Simulation summary

- trigonal LiInMo3O8 (P3m1), lithium antisite on the indium site, growth conditions giving the lowest defect formation energy: r2SCAN with HSE06 band edges (remark: further charges may be stable) E_f(q = -1, EF = E_VBM) 3.38 eV, E_f(q = -2, EF = E_VBM) 4.38 eV
- AcSF (P4/nmm), Fe on Ac's site, in the growth that favours it most: r2SCAN with HSE06 band edges E_f(q = +1, EF = E_VBM) 1.56 eV, E_f(q = 0, EF = E_VBM) 2.18 eV, E_f(q = -1, EF = E_VBM) 3.54 eV, E_f(q = -2, EF = E_VBM) 6.54 eV
- tetragonal AgCuHgSiS4 (I-4), missing copper atom, growth conditions giving the lowest defect formation energy: r2SCAN with HSE06 band edges E_f(q = +1, EF = E_VBM) 1.34 eV, E_f(q = 0, EF = E_VBM) 0.97 eV, E_f(q = -1, EF = E_VBM) 1.03 eV
- Mg2SnGeP4 (I-4), Ge vacancy, in the growth that favours it most: r2SCAN with HSE06 band edges E_f(q = +3, EF = E_VBM) 1.30 eV, E_f(q = +2, EF = E_VBM) 0.96 eV, E_f(q = +1, EF = E_VBM) 1.40 eV, E_f(q = 0, EF = E_VBM) 1.94 eV, E_f(q = -1, EF = E_VBM) 3.95 eV, E_f(q = -2, EF = E_VBM) 5.53 eV
- monoclinic InTa(PO4)2(SO4) (Cc), indium antisite on the tantalum site, growth conditions giving the lowest defect formation energy: r2SCAN with HSE06 band edges (remark: further charges may be stable) E_f(q = -1, EF = E_VBM) 3.48 eV, E_f(q = -2, EF = E_VBM) 5.77 eV
- Cu2CdSiTeSe3 (Cm), F on Se's site, site 4b at 0.36 0.28 0.22, in the growth that favours it most: r2SCAN with HSE06 band edges E_f(q = +1, EF = E_VBM) 0.81 eV, E_f(q = 0, EF = E_VBM) 2.17 eV, E_f(q = -1, EF = E_VBM) 3.72 eV
- orthorhombic La2TiO5, missing lanthanum atom, Wyckoff 4c, x = 0.14, y = 0.25, z = 0.56, in the chemical potential limit that most favors the defect: r2SCAN with HSE06 band edges (remark: further charges may be stable) E_f(q = +3, EF = E_VBM) 2.45 eV, E_f(q = +2, EF = E_VBM) 2.66 eV, E_f(q = +1, EF = E_VBM) 3.90 eV, E_f(q = 0, EF = E_VBM) 5.03 eV, E_f(q = -1, EF = E_VBM) 6.26 eV, E_f(q = -3, EF = E_VBM) 9.37 eV
- triclinic La2Si2O7 (P1), samarium on the lanthanum site, Wyckoff 1a (0.06, 0.53, 0.48), at the chemical potential limit that most favors the defect: r2SCAN with HSE06 band edges E_f(q = 0, EF = E_VBM) 0.02 eV, E_f(q = -1, EF = E_VBM) 5.76 eV, E_f(q = -2, EF = E_VBM) 12.10 eV